gaseous dicobalt octacarbonyl (Co2(CO)8), Co atom (bonded to 5 C and Co; one of 2 alike), single molecule in vacuum | r²SCAN on r²SCAN+rVV10 geometries | ground-state Bader charge of Co 0.57 e | Bader atomic charge q(Co) in the core-hole final state, hole charge counted 0.44 e
polar orthorhombic (Pca2_1) Hf0.5Zr0.5O2, Al on 6.25% of cation sites, Sc on 6.25% of cation sites, compensating O vacancies on 3.12% of O sites, zero stress, one Hf14Zr14Al2Sc2O62 special quasirandom structure (SQS) | r2SCAN meta-GGA (remark: a more distorted form of the stress-free polar phase is lower) | mean static relative permittivity at constant strain 26.5 | εaa(0) at fixed strain, a being the long axis 20.9 | ε22(0), electronic plus ionic, at fixed strain 26.4 | ε33^S (static, polar axis c) 32.3
HfF4 surface with (100) orientation, reaction Hf(CF3COO)* + 3 F* → Hf vacancy + HfF3(CF3COO)(g) at a top Hf atom (originally bonded to 6 F), 1.52 nm^2 surface supercell | RPBE//r²SCAN+rVV10 (remark: not checked against measurements) | E_des of the etch product 0.78 eV
θ-aluminum oxide (C2/m), Al vacancy defect, charge 0, spin 3/2, on the Al site with 4 O at a mean 1.77 Å, about C2 symmetry, nucleus: Al with 6 O at 1.86 to 2.03 Å, 4.35 Å from the atom with the most spin, mean of 2 alike | DD-PBE0 on HSE06 geometries (remark: the ground state is unsure; the isotropic part lacks core polarization) | isotropic component of the aluminum-27 hyperfine interaction -3.70 MHz | axial part b of the aluminum-27 hyperfine interaction (A∥ = A_iso + 2b) 0.28 MHz